Calculated properties

- Pd5Au2Sb (#12), neutral Sb vacancy (VSb), simulation box of 32 atoms: r2SCAN meta-GGA (remark: doubtful: the average over energy may be far from the value at the Fermi level itself, and can even change the other way) density of states within about 0.4 eV of the Fermi energy 0.616 states/eV per atom
- Zr2RuPt3Si4 (#115), substitutional Nb impurity at the Zr site (NbZr), 1 out of 8: DFT (PBEsol) density of states within about 0.4 eV of the Fermi energy 0.303 states/eV per atom
- CuCoNiS4 (#74), neutral antisite Ni on the S sublattice (NiS) (next to 1 Co, 1 Cu and 2 Ni), simulation box of 28 atoms: DFT-LDA density of states within about 0.4 eV of the Fermi energy 0.505 states/eV per atom
- NbMoCr2C2 (#99): HSE06 hybrid DFT density of states within about 0.4 eV of the Fermi energy 0.479 states/eV per atom
- Sr4Zn2AlSi5 (#187), neutral Sr self-interstitial (Sr(i)), simulation box of 36 atoms: r2SCAN+D4 density of states within about 0.4 eV of the Fermi energy 0.338 states/eV per atom
- tau-manganese aluminum (#123), substitutional As impurity at the Al site (AsAl), 1 out of 16: r2SCAN meta-GGA density of states within about 0.4 eV of the Fermi energy 0.506 states/eV per atom, spin polarisation near the Fermi level -32.68 %, maximum spin magnetic moment on a single atom 2.877 Bohr magnetons
- Zr4CN3 (#2): DFT (PBEsol) density of states within about 0.4 eV of the Fermi energy 0.287 states/eV per atom
- SrPd6Si4 (#187), substitutional Pt impurity at the Pd site (PtPd) (12-fold site), 1 out of 18: DFT (PBEsol) density of states within about 0.4 eV of the Fermi energy 0.369 states/eV per atom
- Zn2In2PNO2 (#6): r2SCAN meta-GGA density of states within about 0.4 eV of the Fermi energy 0.064 states/eV per atom, mixing energy relative to ZnInNO and ZnInPO in the Pmc21 structure 67.59 meV/atom
- La2Ir4AsP3 (#115), substitutional Pb impurity at the As site (PbAs), 1 out of 4: DFT (PBEsol) density of states within about 0.4 eV of the Fermi energy 0.492 states/eV per atom
- TiNi5Si (#123): r2SCAN+rVV10 density of states within about 0.4 eV of the Fermi energy 0.337 states/eV per atom
- NbCr4Ga (#216): mBEEF density of states within about 0.4 eV of the Fermi energy 0.579 states/eV per atom
- Co4Ag5Cu3 (#156): r2SCAN meta-GGA density of states within about 0.4 eV of the Fermi energy 0.557 states/eV per atom, spin polarisation near the Fermi level -52.00 %, maximum spin magnetic moment on a single atom 2.088 Bohr magnetons
- Mn2Ge (#194), substitutional Si impurity at the Ge site (SiGe), 1 out of 12: HSE06 hybrid DFT density of states within about 0.4 eV of the Fermi energy 0.329 states/eV per atom, spin polarisation near the Fermi level -24.91 %, net magnetic moment of the simulation cell (spin only) 77.74 Bohr magnetons, maximum spin magnetic moment on a single atom 3.504 Bohr magnetons
- Ti7VCN7 (#160): r2SCAN meta-GGA density of states within about 0.4 eV of the Fermi energy 0.430 states/eV per atom
- RuPt8 (#139), substitutional Rh impurity at the Pt site (RhPt) (next to 10 Pt and 2 Ru), 1 out of 24: HSE06 hybrid DFT density of states within about 0.4 eV of the Fermi energy 1.079 states/eV per atom
- MoSi2C3 (P63mc), neutral C vacancy (next to 4 Si), 48-atom cell: HSE06 hybrid DFT density of states within about 0.4 eV of the Fermi energy 0.234 states/eV per atom
- ScZrN (#156), substitutional P impurity at the N site (PN), 1 out of 9: DFT-LDA density of states within about 0.4 eV of the Fermi energy 0.784 states/eV per atom
- HfCoAl2 (#123), neutral B interstitial (B(i)), simulation box of 32 atoms: HSE06 hybrid DFT density of states within about 0.4 eV of the Fermi energy 0.347 states/eV per atom, maximum spin magnetic moment on a single atom 1.252 Bohr magnetons
- Nb13Rh3 (Amm2), Au substituting for Rh (next to 12 Nb and 2 Rh), 1 in 6: r2SCAN+SOC density of states within about 0.4 eV of the Fermi energy 0.814 states/eV per atom
- BaLaPd2P2 (C2/m): r2SCAN meta-GGA density of states within about 0.4 eV of the Fermi energy 0.275 states/eV per atom
- Ta6MoC7 (C2/m): HSE06 hybrid DFT density of states within about 0.4 eV of the Fermi energy 0.271 states/eV per atom
- Sc4FeGa3 (#123): DFT-LDA density of states within about 0.4 eV of the Fermi energy 0.539 states/eV per atom
- Sr2Au3Ga6 (P31m): r2SCAN+SOC density of states within about 0.4 eV of the Fermi energy 0.386 states/eV per atom
- Al2VO5 (#63): N12 density of states within about 0.4 eV of the Fermi energy 0.305 states/eV per atom, spin polarisation near the Fermi level 98.15 %, maximum spin magnetic moment on a single atom 0.947 Bohr magnetons
- CaPtGa5 (#123), substitutional Zn impurity at the Ga site (ZnGa) (12-fold site), 1 out of 20: r2SCAN meta-GGA density of states within about 0.4 eV of the Fermi energy 0.284 states/eV per atom
- FeB4 (P63/mmc): HSE06 hybrid DFT density of states within about 0.4 eV of the Fermi energy 0.109 states/eV per atom, spin polarisation near the Fermi level 0.01 %
- rock-salt ZrC (Fm-3m), Gd substituting for Zr, 1 in 16: r2SCAN meta-GGA density of states within about 0.4 eV of the Fermi energy 0.163 states/eV per atom, spin polarisation near the Fermi level -0.07 %, net magnetic moment of the simulation cell (spin only) 6.946 Bohr magnetons, maximum spin magnetic moment on a single atom 6.758 Bohr magnetons
- Pt8Ga (I4/mmm), Ir substituting for Pt (next to 2 Ga and 10 Pt), 1 in 24: HSE12 density of states within about 0.4 eV of the Fermi energy 0.633 states/eV per atom
- aluminium (#157), substitutional In (InAl) (site 1 of 4), 1 out of 54: DFT (PBEsol) (remark: doubtful) density of states within about 0.4 eV of the Fermi energy 0.460 states/eV per atom
- LaAlPbGe (#156): DFT-LDA density of states within about 0.4 eV of the Fermi energy 0.418 states/eV per atom, mixing energy relative to LaAlGe2 and LaAlPb2 in the P-3m1 structure 51.13 meV/atom
- Hf2Ge (#140), substitutional Sr impurity at the Hf site (SrHf), 1 out of 16: vdW-DF3-opt2 density of states within about 0.4 eV of the Fermi energy 0.607 states/eV per atom